Calculations on Ca2TiGeN4 in I-4 with r2SCAN meta-GGA yield a V/N of 13.9 Å³ per atom.

With r2SCAN, of the electrons alone, at long wavelengths, we obtain for triclinic ScAl₃O₆ in P1 an optical refractive index of 1.637 and a birefringence Δn of 0.066.

With r2SCAN+rVV10, we obtain for AgHg2Te2I in Imm2 a theoretical density of 7.09 g cm⁻³, a decomposition energy (negative if stable) of 24 meV/atom and a cohesion energy of 2.04 eV/atom.

With r2SCAN meta-GGA, we obtain for cubic RaBaSn₂O₆ in Fm3̄m a maximum eigenvalue of the hole effective-mass tensor of 2.03 m_e, a splitting between the top two valence bands at the VBM of 0.00 eV, a minimum interband spacing to the next-higher band over near-edge electron states of 4.40 eV, a smallest energy separation to the next band among states near the valence band maximum of 0.00 eV, an energy separation between the CBM and the opposite-spin conduction band edge of 0.00 eV and an energy separation between the VBM and the opposite-spin valence band edge of 0.00 eV.

With PBEsol, quasi-harmonic to first order, we obtain for cubic ZrAuAl in F4̄3m an α_L (directional mean, 300 K, PBEsol) of 7.6 ×10⁻⁶ K⁻¹, a DFT-PBEsol average linear TEC in the range 300–1000 K of 8.0 ×10⁻⁶ K⁻¹ and a mode-averaged Grüneisen parameter at 300 K calculated with the PBEsol functional of 1.52.

As measured, PbS (Fm-3m) has a cohesive energy of 574.2 kJ/mol (298.15 K, atomisation enthalpy at 298 K). As measured, PbS (phase not stated) has a density of 7500 kg/m³ (cubic). Calculations on monoclinic PbS in C2/m with r2SCAN meta-GGA yield a theoretical density of 6.98 g cm⁻³, a decomposition energy (negative if stable) of 29 meV/atom and a cohesion energy of 3.52 eV/atom.

With r2SCAN meta-GGA, we obtain for BaGaO(BO3) in P-6 a shear elastic modulus of 41 GPa and an elastic modulus (E) of 110 GPa.

Calculations on 2H-MoS₂ with r2SCAN+D4 yield a calculated band gap of 1.05 eV.

As measured, P2O5 (Fdd2) has a density of 2.72 g/cm³ (O-form, orthorhombic). Calculations on o-P₂O₅ with HSE06 hybrid DFT yield a calculated minimum direct band gap of 7.68 eV, a theoretical density of 2.56 g cm⁻³ and a decomposition energy (negative if stable) of -224 meV/atom.

Calculations on rhombohedral Li₂BaCu₂Si₂ in R3̄m (wavelength: 633, thickness: 10) with r2SCAN meta-GGA yield a polarization-dependent reflectance difference (633 nm) of 43 points.

With r2SCAN meta-GGA, we obtain for tetragonal Mg₂RuH₂ in I4/mmm a theoretical density of 4.50 g cm⁻³, a decomposition energy (negative if stable) of 28 meV/atom and a cohesion energy of 3.16 eV/atom.

Calculations on Li5OBr3 in Immm with PBE0 yield a net magnetic moment μ of 0.00 μB per atom.